First-principles data

When the first transition state in the aqueous cleavage of the Si-F bond of Si(OSiH3)(OH)2-F (a cluster model of fluorinated SiO2) by water (helped by HF) (3 further explicit waters, etchant at 1 mol/L, associative path; at this point: Si-O forms and H transfer) is calculated with B3LYP-D4/C-PCM, the silicon–fluorine separation along the bond to the leaving group is 1.697 angstrom, the modulus of the imaginary frequency ω_i is 573 cm⁻¹, the d(Si–O) of the forming bond is 1.934 angstrom and the angle between the forming bond and the leaving-group bond is 179 degrees.
We ran ωB97X-D3(BJ) on the transition structure for the gas-phase conversion of MoOF₄ and Si(NH₂)(OSiH₃)₃ into MoO(NH₂)F₃ and SiF(OSiH₃)₃ (singlet path; second reactant: a molecular model of an amino group on oxide; surface modeled: silicon oxynitride) and found that its bond-forming Si···F distance is 1.82 angstrom and its Mayer bond order between the bond-forming Si and F atoms is 0.59.
We ran B3LYP-D4/C-PCM on the third intermediate in the aqueous cleavage of the Si-F bond of SiF3-F by HO2⁻ (keeping its O-O bond) (3 further explicit waters, etchant at 1 mol/L, associative path; at this point: adduct) and found that its silicon–fluorine separation along the bond to the leaving group is 1.684 angstrom.
When the transition state in the aqueous cleavage of the Si-F bond of Si(SiH3)3-F (a cluster model of silicon after a halogen's etch) by acid hydrolysis with H3O⁺ (no further explicit waters, etchant at 1 mol/L, direct path with no adduct; at this point: Si-O forms, Si-F breaks and H transfer) is calculated with B3LYP-D4/C-PCM, the silicon–fluorine separation along the bond to the leaving group is 2.446 angstrom, the modulus of the imaginary frequency ω_i is 202 cm⁻¹, the d(Si–O) of the forming bond is 2.668 angstrom and the angle between the forming bond and the leaving-group bond is 55 degrees.
We ran ωB97X-D3(BJ) on gaseous SiF2(OiPr)⁺ (singlet, cation of: difluoro(isopropoxo)silicon) and found that its Si–F interatomic distance (central atom to ligand) is 1.539 angstrom, its r(Si-O) is 1.533 angstrom, its angle between two Si–F bonds is 114 degrees, its min ∠F-Si-O is 120 degrees and its max. bond angle F-Si-O is 126 degrees.
When the gas-phase reaction MoOF4 + SiH(NH2)3 → MoH(O)F3 + SiF(NH2)3 (second reactant: a molecular model of a hydride on nitride; surface modeled: silicon nitride) is calculated with ωB97X-D3(BJ), the Si-F distance (new bond, second product) is 1.61 angstrom, the MBO of the newly formed Si–F bond in product 2 is 1.09 and the Hirshfeld charge of the silicon atom in the second product is 0.50 e.
When SiH₂(SiH₃)-F in water (reactant, before attack at the bond written as a dash) is calculated with B3LYP-D4/C-PCM, the silicon–fluorine separation along the bond to the leaving group is 1.640 angstrom.
We ran PBE0-D3(BJ) on gaseous SiF3(OiPr) and found that its interatomic distance between the central silicon atom and the fluorine atom of the ligand is 1.567 angstrom, its interatomic distance between the central silicon atom and the oxygen atom of the ligand is 1.593 angstrom, its IAO atomic charge at the Si center is 2.07 e and its QTAIM atomic charge q(Si) at the central atom is 3.33 e.